According to LDA, a (11-20)-oriented Y2OTe2 surface (P-6m2) (8.0 Å thick) has an ionization energy of 4.5 eV.
According to r²SCAN, Cd2PI (R3m) (remark: doubtful: it includes the strain energy of another functional's geometry) has an energy of formation of -0.4 eV/atom.